DFT results

- tetragonal MoNiSi2 (P4/nmm, No. 129): PET-OMat-S (machine-learned potential) ΔE_f -0.46 eV per atom
- tetragonal La2BiSb (P4/mmm, No. 123): PBEsol ΔE_f -1.16 eV per atom
- tetragonal BeAg2SnTe4 (I-4, No. 82): SOGGA ΔE_f -0.11 eV per atom
- tetragonal In4AlAs5 (I-4, No. 82): r²SCAN+D3(BJ)+SOC (remark: doubtful: it includes the strain energy of another functional's geometry) ΔE_f -0.41 eV per atom
- Cd6Se4TeS (Cm): PBEsol+D3(BJ) (remark: doubtful: it includes the strain energy of another functional's geometry) ΔE_f -0.45 eV per atom
- monoclinic HfTi3O8 (P2/m, No. 10): r²SCAN+D3(BJ) ΔE_f -3.42 eV per atom
- cubic LiYNiSi (F-43m, No. 216): r2SCAN ΔE_f -0.55 eV per atom
- rhombohedral Li2CuRh3S6 (R-3, No. 148): PET-OMat-S (machine-learned potential) ΔE_f -0.64 eV per atom
- monoclinic Ga4AlAs3N2 (C2, No. 5): HSE06 (remark: doubtful: it includes the strain energy of another functional's geometry) ΔE_f -0.41 eV per atom
- tetragonal Ga6P2As3Sb (P-4m2, No. 115): LDA ΔE_f -0.30 eV per atom
- ZnPt2Si2 (C2/m): r2SCAN ΔE_f -0.54 eV per atom
- orthorhombic Cu2SnS2Se (Imm2, No. 44): r2SCAN ΔE_f -0.41 eV per atom
- rhombohedral YHgNS (R-3m, No. 166): r2SCAN (remark: doubtful: it includes the strain energy of another functional's geometry) ΔE_f -0.65 eV per atom
- TiSi4C5 (Imm2): LDA (remark: doubtful: it includes the strain energy of another functional's geometry) ΔE_f -0.15 eV per atom
- orthorhombic Cs2AuBr (Cmcm, No. 63): HSE06 ΔE_f -1.11 eV per atom
- hexagonal Sr2Zn2GeSn (P-6m2, No. 187): SCAN+rVV10 ΔE_f -0.60 eV per atom
- orthorhombic ZrIrSi (Pnma, No. 62): LDA (remark: doubtful: it includes the strain energy of another functional's geometry) ΔE_f -1.19 eV per atom
- RbK2H2F (I4/mmm): PET-MAD-S 1.6 (machine-learned potential) ΔE_f -1.16 eV per atom
- orthorhombic Ca2RuNi2 (Immm, No. 71): r2SCAN ΔE_f -0.02 eV per atom
- trigonal CdZn5S4Se2 (P3m1, No. 156): PBEsol ΔE_f -0.72 eV per atom
- tetragonal HfIrAg2 (P4/mmm, No. 123): rSCAN ΔE_f -0.18 eV per atom
- tetragonal AgAuCaGeTe4 (I-4, No. 82): HSE06 (remark: doubtful: it includes the strain energy of another functional's geometry) ΔE_f -0.45 eV per atom
- orthorhombic RuCuAl2 (Cmmm, No. 65): MACE-MPA-0 (machine-learned potential) ΔE_f -0.54 eV per atom
- monoclinic Mo2TiSe6 (C2/m, No. 12): r²SCAN+rVV10 ΔE_f -0.83 eV per atom
- orthorhombic Zr2SeS (Imma, No. 74): AM05 ΔE_f -1.43 eV per atom
- tetragonal Ti6Mn4CoPd (I4/mmm, No. 139): PET-OMat-S (machine-learned potential) ΔE_f -0.39 eV per atom
- monoclinic SrPbLaTaO6 (Cm, No. 8): SevenNet-0 (machine-learned potential) ΔE_f -2.75 eV per atom
- Sc2InTe (R3m): MACE-MPA-0 (machine-learned potential) ΔE_f -0.65 eV per atom
- In3AlN3Sb (Cm): PBEsol ΔE_f -0.02 eV per atom
- Ga3AlSb3As (Pm): TM (remark: doubtful: it includes the strain energy of another functional's geometry) ΔE_f -0.11 eV per atom
- monoclinic SnGeSi2O8 (C2/m, No. 12): WC (remark: doubtful: it includes the strain energy of another functional's geometry) ΔE_f -2.09 eV per atom
- hexagonal MgPb5 (P-62m, No. 189): HSE06 ΔE_f 0.01 eV per atom